Relaxed structures from a DFT study of CH2CNCH adsorbed on Co/Si-terminated CoSi2(110)

They can include metastable forms and reference structures, such as a clean host or a free molecule. Learned potentials proposed many of the starting structures, and made any amorphous part.

A slab (C3Co30H3NSi60), relaxed in rev-vdW-DF2 with the first 54 atoms held:
97
Lattice="11.3475 0 0 -3.7825 10.6985 0 0 0 22.5" pbc="T T F"
Co 0 0 6
Si 6.935 0.446 6
Si 9.456 1.337 6
Co 5.043 1.783 6
Si 0.63 2.229 6
Si 3.152 3.12 6
Co -1.261 3.566 6
Si 5.674 4.012 6
Si 8.195 4.904 6
Co 3.783 5.349 6
Si -0.63 5.795 6
Si 1.891 6.687 6
Co -2.522 7.132 6
Si 4.413 7.578 6
Si 6.935 8.47 6
Co 2.522 8.915 6
Si -1.891 9.361 6
Si 0.63 10.253 6
Si 1.261 0.446 7.891
Co 8.195 0.892 7.891
Si 3.783 1.337 7.891
Si 6.304 2.229 7.891
Co 1.891 2.675 7.891
Si 8.826 3.12 7.891
Si 0 4.012 7.891
Co 6.935 4.458 7.891
Si 2.522 4.904 7.891
Si 5.043 5.795 7.891
Co 0.63 6.241 7.891
Si 7.565 6.687 7.891
Si -1.261 7.578 7.891
Co 5.674 8.024 7.891
Si 1.261 8.47 7.891
Si 3.782 9.361 7.891
Co -0.63 9.807 7.891
Si 6.304 10.253 7.891
Co 0 0 9.783
Si 6.935 0.446 9.783
Si 9.456 1.337 9.783
Co 5.043 1.783 9.783
Si 0.63 2.229 9.783
Si 3.152 3.12 9.783
Co -1.261 3.566 9.783
Si 5.674 4.012 9.783
Si 8.195 4.904 9.783
Co 3.783 5.349 9.783
Si -0.63 5.795 9.783
Si 1.891 6.687 9.783
Co -2.522 7.132 9.783
Si 4.413 7.578 9.783
Si 6.935 8.47 9.783
Co 2.522 8.915 9.783
Si -1.891 9.361 9.783
Si 0.63 10.253 9.783
Co 8.198 0.899 11.629
Co 6.951 4.443 11.596
Si 7.516 6.692 11.649
Si 1.25 0.449 11.676
Si 3.791 1.344 11.664
Si 6.304 2.228 11.688
Co 1.897 2.658 11.662
Si 8.844 3.132 11.695
Si 0.007 4.001 11.667
Si 2.55 4.868 11.669
Si 5.072 5.805 11.655
Co 0.668 6.23 11.715
Si -1.324 7.551 11.716
Co 5.632 8.058 11.65
Si 1.29 8.462 11.712
Si 3.728 9.379 11.747
Co -0.653 9.761 11.718
Si 6.309 10.268 11.695
Si 0.646 10.369 13.431
Co 0.015 0.018 13.543
Si 9.473 1.369 13.526
Si 0.59 2.258 13.548
Si 3.199 3.142 13.501
Co -1.263 3.636 13.548
Si 5.76 4.022 13.543
Co 3.883 5.333 13.501
Si -0.685 5.89 13.513
Si 2.071 6.639 13.503
Si 7.006 0.502 13.551
Co 5.068 1.805 13.567
Si 8.13 4.914 13.552
Co 8.643 7.102 13.612
Si 4.415 7.605 13.569
Si 6.866 8.528 13.581
Co 2.42 9.025 13.704
Si -1.881 9.394 13.664
N -0.226 7.2 14.696
C 1.095 7.455 14.912
C -1.42 7.995 14.882
C 1.678 8.493 15.659
H -1.774 8.1 15.92
H 2.685 8.345 16.057
H 1.039 9.16 16.247

A slab (C3Co30H3NSi60), relaxed in rev-vdW-DF2 with the first 54 atoms held:
97
Lattice="11.3475 0 0 -3.7825 10.6985 0 0 0 22.5" pbc="T T F"
Co 0 0 6
Si 6.935 0.446 6
Si 9.456 1.337 6
Co 5.043 1.783 6
Si 0.63 2.229 6
Si 3.152 3.12 6
Co -1.261 3.566 6
Si 5.674 4.012 6
Si 8.195 4.904 6
Co 3.783 5.349 6
Si -0.63 5.795 6
Si 1.891 6.687 6
Co -2.522 7.132 6
Si 4.413 7.578 6
Si 6.935 8.47 6
Co 2.522 8.915 6
Si -1.891 9.361 6
Si 0.63 10.253 6
Si 1.261 0.446 7.891
Co 8.195 0.892 7.891
Si 3.783 1.337 7.891
Si 6.304 2.229 7.891
Co 1.891 2.675 7.891
Si 8.826 3.12 7.891
Si 0 4.012 7.891
Co 6.935 4.458 7.891
Si 2.522 4.904 7.891
Si 5.043 5.795 7.891
Co 0.63 6.241 7.891
Si 7.565 6.687 7.891
Si -1.261 7.578 7.891
Co 5.674 8.024 7.891
Si 1.261 8.47 7.891
Si 3.782 9.361 7.891
Co -0.63 9.807 7.891
Si 6.304 10.253 7.891
Co 0 0 9.783
Si 6.935 0.446 9.783
Si 9.456 1.337 9.783
Co 5.043 1.783 9.783
Si 0.63 2.229 9.783
Si 3.152 3.12 9.783
Co -1.261 3.566 9.783
Si 5.674 4.012 9.783
Si 8.195 4.904 9.783
Co 3.783 5.349 9.783
Si -0.63 5.795 9.783
Si 1.891 6.687 9.783
Co -2.522 7.132 9.783
Si 4.413 7.578 9.783
Si 6.935 8.47 9.783
Co 2.522 8.915 9.783
Si -1.891 9.361 9.783
Si 0.63 10.253 9.783
Co 1.869 2.679 11.615
Co 6.938 4.447 11.649
Co 0.665 6.237 11.611
Co -0.688 9.827 11.646
Si 1.204 0.452 11.741
Co 8.173 0.87 11.734
Si 3.755 1.347 11.666
Si 6.278 2.246 11.68
Si 8.835 3.134 11.676
Si -0.008 4.019 11.695
Si 2.537 4.909 11.691
Si 5.052 5.782 11.669
Si 7.598 6.649 11.665
Si -1.219 7.58 11.652
Co 5.711 8.017 11.715
Si 1.226 8.495 11.677
Si 3.734 9.347 11.717
Si 6.311 10.243 11.689
Si 9.504 1.432 13.434
Co 4.966 1.84 13.512
Si 0.675 2.241 13.546
Si 3.09 3.157 13.536
Si 5.641 4.049 13.534
Si 8.229 4.903 13.503
Co 3.77 5.387 13.542
Co -2.385 7.081 13.491
Si 4.362 7.61 13.495
Si 7.152 8.392 13.506
Si 6.845 0.556 13.589
Co -1.237 3.586 13.583
Si -0.506 5.793 13.551
Si 1.871 6.733 13.58
Co 2.397 8.974 13.622
Si -1.889 9.381 13.597
Si 0.548 10.309 13.556
Co 11.227 0.039 13.66
N 4.877 8.881 14.718
C 6.253 9.23 14.87
C 3.722 9.547 14.917
C 7.461 0.186 15.476
H 8.377 0.612 15.908
H 6.612 9.437 15.885
H 6.559 0.425 16.05

A slab (C3Co30H3NSi60), relaxed in rev-vdW-DF2 with the first 54 atoms held:
97
Lattice="11.3475 0 0 -3.7825 10.6985 0 0 0 22.5" pbc="T T F"
Co 0 0 6
Si 6.935 0.446 6
Si 9.456 1.337 6
Co 5.043 1.783 6
Si 0.63 2.229 6
Si 3.152 3.12 6
Co -1.261 3.566 6
Si 5.674 4.012 6
Si 8.195 4.904 6
Co 3.783 5.349 6
Si -0.63 5.795 6
Si 1.891 6.687 6
Co -2.522 7.132 6
Si 4.413 7.578 6
Si 6.935 8.47 6
Co 2.522 8.915 6
Si -1.891 9.361 6
Si 0.63 10.253 6
Si 1.261 0.446 7.891
Co 8.195 0.892 7.891
Si 3.783 1.337 7.891
Si 6.304 2.229 7.891
Co 1.891 2.675 7.891
Si 8.826 3.12 7.891
Si 0 4.012 7.891
Co 6.935 4.458 7.891
Si 2.522 4.904 7.891
Si 5.043 5.795 7.891
Co 0.63 6.241 7.891
Si 7.565 6.687 7.891
Si -1.261 7.578 7.891
Co 5.674 8.024 7.891
Si 1.261 8.47 7.891
Si 3.782 9.361 7.891
Co -0.63 9.807 7.891
Si 6.304 10.253 7.891
Co 0 0 9.783
Si 6.935 0.446 9.783
Si 9.456 1.337 9.783
Co 5.043 1.783 9.783
Si 0.63 2.229 9.783
Si 3.152 3.12 9.783
Co -1.261 3.566 9.783
Si 5.674 4.012 9.783
Si 8.195 4.904 9.783
Co 3.783 5.349 9.783
Si -0.63 5.795 9.783
Si 1.891 6.687 9.783
Co -2.522 7.132 9.783
Si 4.413 7.578 9.783
Si 6.935 8.47 9.783
Co 2.522 8.915 9.783
Si -1.891 9.361 9.783
Si 0.63 10.253 9.783
Co 8.184 0.874 11.647
Co 6.941 4.447 11.63
Si 5.08 5.802 11.625
Co 0.637 6.214 11.598
Si 1.187 8.452 11.582
Co -0.645 9.832 11.622
Si 1.266 0.482 11.702
Si 3.781 1.346 11.687
Si 6.311 2.231 11.708
Co 1.923 2.742 11.702
Si 8.815 3.098 11.696
Si -0.026 4.009 11.687
Si 2.553 4.977 11.694
Si 7.602 6.651 11.678
Si -1.238 7.572 11.659
Si 3.743 9.372 11.673
Co 5.691 8.023 11.809
Si 6.352 10.275 11.753
Si 6.818 0.327 13.53
Co 5.007 1.833 13.532
Si 0.604 2.24 13.502
Si 3.259 3.337 13.496
Co 10.071 3.538 13.546
Si 8.197 4.889 13.527
Co 3.833 5.652 13.524
Co -2.4 7.074 13.514
Si 7.162 8.392 13.534
Co 2.305 8.727 13.456
Si -1.806 9.325 13.539
Co 0.091 0.062 13.646
Si 9.42 1.321 13.573
Si 5.652 4.094 13.562
Si -0.555 5.722 13.578
Si 0.607 10.263 13.611
Si 1.695 6.561 13.664
Si 4.462 8.2 13.748
N 5.091 9.583 14.742
C 8.283 0.223 14.785
C 6.475 9.462 14.918
C 7.277 10.312 15.692
H 8.12 0.621 15.8
H -3.101 9.967 16.051
H 10.59 0.393 16.3

A slab (C3Co30H3NSi60), relaxed in rev-vdW-DF2 with the first 54 atoms held:
97
Lattice="11.3475 0 0 -3.7825 10.6985 0 0 0 22.5" pbc="T T F"
Co 0 0 6
Si 6.935 0.446 6
Si 9.456 1.337 6
Co 5.043 1.783 6
Si 0.63 2.229 6
Si 3.152 3.12 6
Co -1.261 3.566 6
Si 5.674 4.012 6
Si 8.195 4.904 6
Co 3.783 5.349 6
Si -0.63 5.795 6
Si 1.891 6.687 6
Co -2.522 7.132 6
Si 4.413 7.578 6
Si 6.935 8.47 6
Co 2.522 8.915 6
Si -1.891 9.361 6
Si 0.63 10.253 6
Si 1.261 0.446 7.891
Co 8.195 0.892 7.891
Si 3.783 1.337 7.891
Si 6.304 2.229 7.891
Co 1.891 2.675 7.891
Si 8.826 3.12 7.891
Si 0 4.012 7.891
Co 6.935 4.458 7.891
Si 2.522 4.904 7.891
Si 5.043 5.795 7.891
Co 0.63 6.241 7.891
Si 7.565 6.687 7.891
Si -1.261 7.578 7.891
Co 5.674 8.024 7.891
Si 1.261 8.47 7.891
Si 3.782 9.361 7.891
Co -0.63 9.807 7.891
Si 6.304 10.253 7.891
Co 0 0 9.783
Si 6.935 0.446 9.783
Si 9.456 1.337 9.783
Co 5.043 1.783 9.783
Si 0.63 2.229 9.783
Si 3.152 3.12 9.783
Co -1.261 3.566 9.783
Si 5.674 4.012 9.783
Si 8.195 4.904 9.783
Co 3.783 5.349 9.783
Si -0.63 5.795 9.783
Si 1.891 6.687 9.783
Co -2.522 7.132 9.783
Si 4.413 7.578 9.783
Si 6.935 8.47 9.783
Co 2.522 8.915 9.783
Si -1.891 9.361 9.783
Si 0.63 10.253 9.783
Co 8.18 0.893 11.606
Co 5.688 8.024 11.607
Si 1.261 0.433 11.679
Si 3.794 1.359 11.679
Si 6.295 2.252 11.677
Co 1.895 2.66 11.665
Si 8.794 3.114 11.655
Si -0.007 3.971 11.664
Co 6.937 4.493 11.66
Si 2.524 4.885 11.667
Si 5.022 5.817 11.687
Co 0.608 6.209 11.717
Si 7.589 6.712 11.714
Si -1.266 7.574 11.684
Si 1.334 8.495 11.723
Si 3.801 9.362 11.682
Co -0.575 9.795 11.72
Si 6.309 10.261 11.699
Si 6.96 0.538 13.532
Si 9.399 1.289 13.549
Co 5.04 1.793 13.55
Si 0.562 2.212 13.484
Si 3.185 3.173 13.528
Co 10.012 3.492 13.503
Si 5.628 4.04 13.52
Co 3.739 5.425 13.549
Si -0.761 5.661 13.519
Si 1.851 6.778 13.51
Si 6.885 8.453 13.546
Si -1.931 9.433 13.487
Si 8.176 4.945 13.569
Co -2.504 7.25 13.6
Si 4.508 7.626 13.581
Co 7.546 10.691 13.574
Co 2.722 8.999 13.651
Si 0.598 10.279 13.663
N 0.668 7.538 14.69
C -0.579 6.975 14.825
C 1.104 8.895 14.909
C 2.225 9.099 15.729
H -1.122 7.131 15.77
H 2.478 10.1 16.078
H 2.6 8.269 16.335

A slab (C3Co30H3NSi60), relaxed in rev-vdW-DF2 with the first 54 atoms held:
97
Lattice="11.3475 0 0 -3.7825 10.6985 0 0 0 22.5" pbc="T T F"
Co 0 0 6
Si 6.935 0.446 6
Si 9.456 1.337 6
Co 5.043 1.783 6
Si 0.63 2.229 6
Si 3.152 3.12 6
Co -1.261 3.566 6
Si 5.674 4.012 6
Si 8.195 4.904 6
Co 3.783 5.349 6
Si -0.63 5.795 6
Si 1.891 6.687 6
Co -2.522 7.132 6
Si 4.413 7.578 6
Si 6.935 8.47 6
Co 2.522 8.915 6
Si -1.891 9.361 6
Si 0.63 10.253 6
Si 1.261 0.446 7.891
Co 8.195 0.892 7.891
Si 3.783 1.337 7.891
Si 6.304 2.229 7.891
Co 1.891 2.675 7.891
Si 8.826 3.12 7.891
Si 0 4.012 7.891
Co 6.935 4.458 7.891
Si 2.522 4.904 7.891
Si 5.043 5.795 7.891
Co 0.63 6.241 7.891
Si 7.565 6.687 7.891
Si -1.261 7.578 7.891
Co 5.674 8.024 7.891
Si 1.261 8.47 7.891
Si 3.782 9.361 7.891
Co -0.63 9.807 7.891
Si 6.304 10.253 7.891
Co 0 0 9.783
Si 6.935 0.446 9.783
Si 9.456 1.337 9.783
Co 5.043 1.783 9.783
Si 0.63 2.229 9.783
Si 3.152 3.12 9.783
Co -1.261 3.566 9.783
Si 5.674 4.012 9.783
Si 8.195 4.904 9.783
Co 3.783 5.349 9.783
Si -0.63 5.795 9.783
Si 1.891 6.687 9.783
Co -2.522 7.132 9.783
Si 4.413 7.578 9.783
Si 6.935 8.47 9.783
Co 2.522 8.915 9.783
Si -1.891 9.361 9.783
Si 0.63 10.253 9.783
Co 8.158 0.897 11.613
Co 1.883 2.676 11.586
Co 6.966 4.446 11.59
Si 7.546 6.671 11.629
Co 5.685 8.009 11.633
Si 3.832 9.364 11.602
Si 1.239 0.455 11.722
Si 3.767 1.356 11.71
Si 6.289 2.247 11.686
Si 8.836 3.103 11.687
Si -0.002 4.004 11.691
Si 2.547 4.867 11.687
Si 5.075 5.77 11.675
Si -1.261 7.598 11.71
Si 1.299 8.489 11.75
Co -0.633 9.818 11.736
Si 6.263 10.254 11.654
Co 0.663 6.257 11.771
Co 11.143 0.164 13.511
Co 5.015 1.969 13.539
Co 3.897 5.18 13.539
Si -0.783 5.719 13.462
Co 8.707 7.08 13.469
Co 2.731 8.973 13.523
Si -2.127 9.369 13.536
Si 0.788 10.339 13.53
Si 6.878 0.539 13.612
Si 9.175 1.311 13.641
Si 0.726 2.284 13.556
Si 2.991 3.055 13.616
Co 10.094 3.438 13.56
Si 5.916 4.084 13.618
Si 8.207 4.824 13.587
Si 2.056 6.646 13.573
Si 4.497 7.445 13.558
Si 6.863 8.56 13.59
C 1.81 7.844 15.007
C 0.013 9.407 15.028
C -1.397 9.711 15.315
N 0.601 8.341 15.44
H 2.216 0.074 15.546
H 2.513 7.647 15.832
H -1.863 9.057 16.065
